Computed values

r2SCAN on r2SCAN+rVV10 geometries run on 2H-MoS2 (P63/mmc) with 6.25% of the S atoms replaced by P (2.3×10²¹ cm⁻³), bulk layered crystal, periodic array of neutral dopants, at the undoped r2SCAN+rVV10 lattice, no spin-orbit coupling (remark: the same calculation in HSE06 missed its lab check) finished: computed doping-induced change in the separation of the host-like conduction and valence band edges = -0.250 eV
LAK on r2SCAN geometries run on ZnO (P63mc) with Si on 6.25% of the Zn sites (2.6×10²¹ cm⁻³), periodic array of neutral dopants, at the undoped r2SCAN lattice, no spin-orbit coupling (remark: the same calculation in HSE06 missed its lab check) finished: computed doping-induced change in the separation of the host-like conduction and valence band edges = -0.293 eV
r2SCAN on r2SCAN+rVV10 geometries run on Ta-doped 2H-WS2 (P63/mmc) with 3.12% of W sites substituted (5.7×10²⁰ cm⁻³), bulk layered crystal, periodic array of neutral dopants, at the undoped r2SCAN+rVV10 lattice, no spin-orbit coupling (remark: the same calculation in HSE06 missed its lab check) finished: computed doping-induced change in the separation of the host-like conduction and valence band edges = -0.036 eV
HSE06 on r2SCAN geometries run on Mg-doped InGaZnO4 (R3m, 11.1% of Zn sites substituted, 1.4×10²¹ cm⁻³), crystal with Ga and Zn in separate layers, periodic array of neutral dopants, at the undoped r2SCAN lattice, no spin-orbit coupling (remark: this method missed its lab check) finished: computed doping-induced change in the separation of the host-like conduction and valence band edges = 0.091 eV
LAK on r2SCAN geometries run on Si (Fd-3m) doped with 1.56 at.% substitutional Ge (7.7×10²⁰ cm⁻³), periodic array of neutral dopants, at the undoped r2SCAN lattice, no spin-orbit coupling (remark: the same calculation in HSE06 missed its lab check) finished: computed doping-induced change in the separation of the host-like conduction and valence band edges = -0.007 eV
TASK on r2SCAN geometries run on 4H-SiC:Te (P63mc, 1.56% of Si sites, [Te] = 7.6×10²⁰ cm⁻³), periodic array of neutral dopants, site beside 4 C (hexagonal), at the undoped r2SCAN lattice, site symmetry 3m, no spin-orbit coupling (remark: not checked against measurements; another form is close in energy, and other methods may prefer it; other states lie between the host-like edges) finished: computed doping-induced change in the separation of the host-like conduction and valence band edges = 0.017 eV
LAK on r2SCAN geometries run on heavily Zr-doped In2O3 (Ia-3) with 3.12% substitution on the In sublattice (9.5×10²⁰ cm⁻³), periodic array of neutral dopants, site beside 6 O, at the undoped r2SCAN lattice, site symmetry 2, no spin-orbit coupling (remark: the same calculation in HSE06 missed its lab check; another form is close in energy, and other methods may prefer it) finished: computed doping-induced change in the separation of the host-like conduction and valence band edges = 0.107 eV
HSE06 on r2SCAN geometries run on 3C-SiC:Sb (F-43m, [Sb] = 1.5×10²¹ cm⁻³, 3.12% of C sites), periodic array of neutral dopants, at the undoped r2SCAN lattice, no spin-orbit coupling (remark: this method missed its lab check) finished: computed doping-induced change in the separation of the host-like conduction and valence band edges = -0.589 eV
HSE06 on r2SCAN geometries run on silicon-doped InAs (F-43m) with a dopant concentration of 5.6×10²⁰ atoms/cm³ (3.12% of the indium replaced), periodic array of neutral dopants, at the undoped r2SCAN+rVV10 lattice, no spin-orbit coupling (remark: this method missed its lab check) finished: computed doping-induced change in the separation of the host-like conduction and valence band edges = -0.090 eV
TASK on r2SCAN geometries run on 3C-SiC:As (F-43m, [As] = 3.0×10²¹ cm⁻³, 6.25% of Si sites), periodic array of neutral dopants, at the undoped r2SCAN lattice, no spin-orbit coupling (remark: the same calculation in HSE06 missed its lab check) finished: computed doping-induced change in the separation of the host-like conduction and valence band edges = -0.051 eV
HSE06 on r2SCAN geometries run on Sb-doped Ge (Fd-3m, 3.12 at.% substitutional Sb, 1.4×10²¹ cm⁻³), periodic array of neutral dopants, at the undoped r2SCAN lattice, no spin-orbit coupling, conduction band edge taken at L (remark: this method missed its lab check; the band edge that is followed isn't the host's outermost in this method) finished: computed doping-induced change in the separation of the host-like conduction and valence band edges = -0.002 eV
TASK on r2SCAN geometries run on GaN:S (P6₃mc) with [S] = 6.1×10²⁰ cm⁻³ (1.39% of N sites), periodic array of neutral dopants, at the undoped r2SCAN lattice, no spin-orbit coupling (remark: the same calculation in HSE06 missed its lab check) finished: computed doping-induced change in the separation of the host-like conduction and valence band edges = 0.003 eV
LAK on r2SCAN geometries run on C2/m β-Ga2O3 with 1.67% W substitution on the Ga sublattice (6.3×10²⁰ dopants/cm³), periodic array of neutral dopants, site beside 6 O, at the undoped r2SCAN lattice, site symmetry m, no spin-orbit coupling (remark: the same calculation in HSE06 missed its lab check; dopant states pin the Fermi level, so the carrier count is an estimate) finished: computed doping-induced change in the separation of the host-like conduction and valence band edges = 0.060 eV
r2SCAN run on Si3Ge in the P-4m2 structure with 2.08% substitution of Ge by Sb (2.5×10²⁰ cm⁻³), ordered alloy, periodic array of neutral dopants, at the undoped r2SCAN lattice, no spin-orbit coupling (remark: the same calculation in HSE06 missed its lab check) finished: computed doping-induced change in the separation of the host-like conduction and valence band edges = -0.034 eV
TASK on r2SCAN geometries run on SnO2 (P42/mnm) at a substitutional Ge doping level of 8.6×10²⁰/cm³ (3.12% of Sn positions), periodic array of neutral dopants, at the undoped r2SCAN lattice, no spin-orbit coupling (remark: the same calculation in HSE06 missed its lab check) finished: computed doping-induced change in the separation of the host-like conduction and valence band edges = -0.109 eV
TASK on r2SCAN geometries run on 4H-SiC (P63mc) with Al on 6.25% of the Si sites (3.0×10²¹ cm⁻³), periodic array of neutral dopants, site beside 4 C (hexagonal), at the undoped r2SCAN lattice, site symmetry 3m, no spin-orbit coupling (remark: the same calculation in HSE06 missed its lab check; another form is close in energy, and other methods may prefer it) finished: computed doping-induced change in the separation of the host-like conduction and valence band edges = -0.078 eV
TASK on r2SCAN geometries run on germanium-doped GaAs (F-43m) with a dopant concentration of 8.1×10²⁰ atoms/cm³ (3.7% of the arsenic replaced), periodic array of neutral dopants, at the undoped r2SCAN lattice, no spin-orbit coupling (remark: the same calculation in HSE06 missed its lab check) finished: computed doping-induced change in the separation of the host-like conduction and valence band edges = -0.100 eV
LAK on r2SCAN geometries run on InAs (F-43m) with Mg on 3.12% of the In sites (5.6×10²⁰ cm⁻³), periodic array of neutral dopants, at the undoped r2SCAN+rVV10 lattice, no spin-orbit coupling (remark: the same calculation in HSE06 missed its lab check) finished: computed doping-induced change in the separation of the host-like conduction and valence band edges = 0.063 eV
TASK on r2SCAN geometries run on heavily Sn-doped In2O3 (Ia-3) with 1.56% substitution on the In sublattice (4.8×10²⁰ cm⁻³), periodic array of neutral dopants, site beside 6 O, at the undoped r2SCAN lattice, site symmetry -3, no spin-orbit coupling (remark: the same calculation in HSE06 missed its lab check; another form is close in energy, and other methods may prefer it) finished: computed doping-induced change in the separation of the host-like conduction and valence band edges = -0.054 eV
TASK on r2SCAN geometries run on selenium-doped InP (F-43m) with a dopant concentration of 7.3×10²⁰ atoms/cm³ (3.7% of the phosphorus replaced), periodic array of neutral dopants, at the undoped r2SCAN+rVV10 lattice, no spin-orbit coupling (remark: the same calculation in HSE06 missed its lab check) finished: computed doping-induced change in the separation of the host-like conduction and valence band edges = -0.061 eV
HSE06 on r2SCAN geometries run on InGaZnO4 (R3m) with B on 25% of the In sites (3.1×10²¹ cm⁻³), crystal with Ga and Zn in separate layers, periodic array of neutral dopants, at the undoped r2SCAN lattice, site symmetry m, no spin-orbit coupling (remark: this method missed its lab check; the host is distorted throughout the cell; other states lie between the host-like edges) finished: computed doping-induced change in the separation of the host-like conduction and valence band edges = 0.179 eV
r2SCAN run on F-doped InGaZnO4 (R3m, 2.78% of O sites substituted, 1.4×10²¹ cm⁻³), crystal with Ga and Zn in separate layers, periodic array of neutral dopants, site beside 1 Ga and 3 Zn, at the undoped r2SCAN lattice, site symmetry m, no spin-orbit coupling (remark: the same calculation in HSE06 missed its lab check; another form is close in energy, and other methods may prefer it) finished: computed doping-induced change in the separation of the host-like conduction and valence band edges = 0.026 eV
r2SCAN run on Cd-doped InAs (F-43m, 6.25% of In sites substituted, 1.1×10²¹ cm⁻³), periodic array of neutral dopants, at the undoped r2SCAN+rVV10 lattice, no spin-orbit coupling (remark: the same calculation in HSE06 missed its lab check) finished: computed doping-induced change in the separation of the host-like conduction and valence band edges = 0.017 eV
LAK on r2SCAN geometries run on Al-doped Si (Fd-3m, 3.12 at.% substitutional Al, 1.5×10²¹ cm⁻³), periodic array of neutral dopants, at the undoped r2SCAN lattice, no spin-orbit coupling (remark: the same calculation in HSE06 missed its lab check) finished: computed doping-induced change in the separation of the host-like conduction and valence band edges = -0.108 eV